crystal & space group & system & functional & work function Φ [eV] \\
\hline
monoclinic Ni3Sb2Sn2 (010) & Cm & 4.0 Å slab & GAM & 4.30 \\